Computed values

Ni4Nb2O9 in Pbcn / r2SCAN+U / modulus of rigidity (G): 76.7 GPa / elastic modulus (E): 201 GPa / Poisson ratio: 0.31 / theoretical density: 5.90 g/cm³ / bulk modulus (K): 180 GPa / elastic anisotropy index Aᵁ: 0.04
triclinic V₄O₃F₉ in #1 / r2SCAN+U shifted to the HSE06 gap / calculated excess of the optical onset over the energy gap: 0.33 eV / photon energy hν at the 10 per micron onset of direct absorption: 3.00 eV / absorption coefficient at 589 nm from direct transitions: 0.00 per μm / theoretical maximum power conversion efficiency of a 0.5 μm thick solar cell from direct absorption: 8.7 %
tetragonal SrScPt in #129 / r2SCAN / E_form: -0.9 eV atom⁻¹
orthorhombic Cu₂SiTe₃ in #43 / r2SCAN+rVV10 / electron effective mass along the a axis: 0.26 m0 / electron mass parallel to the c-axis: 0.36 m0 / me* along b: 0.67 m0
TaNb6In in Pm-3 / r2SCAN / Ta-site Vzz: 0.00 ×10²¹ V/m² / Nb-site Vzz: 11.6 ×10²¹ V/m² / EFG asymmetry parameter η at the Nb site: 0.83 / abs(CQ) for Nb: 90.0 MHz / highest NQR transition frequency for Nb: 14.1 MHz / In-site Vzz: 0.00 ×10²¹ V/m²
triclinic BeFe₂Br₈ in #1 / r2SCAN+U+rVV10 shifted to the HSE06 gap / photon energy hν at the 1 per micron onset of direct absorption: 2.85 eV / calculated excess of the optical onset over the energy gap: 0.09 eV / photon energy hν at the 10 per micron onset of direct absorption: 3.01 eV / absorption coefficient at 589 nm from direct transitions: 0.00 per μm / theoretical maximum power conversion efficiency of a 0.5 μm thick solar cell from direct absorption: 6.3 %
monoclinic GeSiSe₃ in #12 / r2SCAN+rVV10 / Ge-site Vzz: -7.08 ×10²¹ V/m² / EFG asymmetry parameter η at the Ge site: 0.24 / abs(CQ) for Ge: 33.6 MHz / highest NQR transition frequency for Ge: 5.57 MHz / Si-site Vzz: -1.41 ×10²¹ V/m² / EFG asymmetry parameter η at the Si site: 0.28
monoclinic Ba₂Cu₂ZrSe₅ in #12 / r2SCAN+rVV10 / average QTAIM charge of Ba: 1.43 e / average QTAIM charge of Cu: 0.35 e / average QTAIM charge of Zr: 2.01 e / average QTAIM charge of Se: -1.12 e
tetragonal Cs₂SnIBr₅ in #107 / r2SCAN+rVV10 / occupied I 5p band centre relative to the VBM: -1.00 eV / Br 4p electron count per atom (filled states): 5.5 / occupied Br 4p band centre relative to the VBM: -1.60 eV
V11CrB8 in P2/m / r2SCAN / average atomic basin volume of vanadium from Bader analysis: 9.3 Å3 / average atomic basin volume of chromium from Bader analysis: 10.8 Å3 / average atomic basin volume of boron from Bader analysis: 10.0 Å3
monoclinic VSbS₄ in #12 / r2SCAN+rVV10 / conduction-band effective mass: 0.96 m0
cubic NiAl in #198 / r2SCAN / imaginary part of the dielectric constant due to interband transitions at 3 eV: 14 / imaginary part of the dielectric constant due to interband transitions at 5 eV: 10